Computed values

At the r²SCAN level, a ruthenium dopant on a zinc site in cubic zinc sulfide shows a QTAIM charge of the Ru atom with the defect in the +2 charge state of 0.85 e, a QTAIM charge of the Ru atom with the defect in the +1 charge state of 0.78 e and a QTAIM charge of the Ru atom with the defect in the -1 charge state of 0.49 e. At the r²SCAN level, a ruthenium dopant on a gallium site in luzonite Ga0.75Al0.25As (alloy with ordered site occupancies) (remark: this charge state isn't settled) shows a QTAIM charge of the Ru atom with the defect in the -1 charge state of 0.11 e. According to r²SCAN, a ruthenium dopant on a zinc site in ordered Mg0.25Zn0.75Se in P-43m, cubic (alloy with ordered site occupancies) has a QTAIM charge of the Ru atom with the defect in the +2 charge state of 0.60 e, a QTAIM charge of the Ru atom with the defect in the +1 charge state of 0.57 e, a QTAIM charge of the Ru atom with the defect in the 0 charge state of 0.65 e and a QTAIM charge of the Ru atom with the defect in the -1 charge state of 0.35 e. At the r²SCAN level, interstitial ruthenium in ordered Ga0.25Al0.75P in P-43m, cubic (alloy with ordered site occupancies) shows a QTAIM charge of the Ru atom with the defect in the +2 charge state of -0.11 e, a QTAIM charge of the Ru atom with the defect in the +1 charge state of -0.26 e, a QTAIM charge of the Ru atom with the defect in the 0 charge state of -0.42 e and a QTAIM charge of the Ru atom with the defect in the -2 charge state of -1.06 e. At the r2SCAN+rVV10 level, a ruthenium dopant on a germanium site in ordered GeSe0.25S0.75 in P-1, triclinic (ordered alloy, Wyckoff position 2i, coordinated by 3 S at an average distance of 2.44 Å) shows a QTAIM charge of the Ru atom with the defect in the 0 charge state of 0.47 e and a QTAIM charge of the Ru atom with the defect in the -1 charge state of 0.34 e.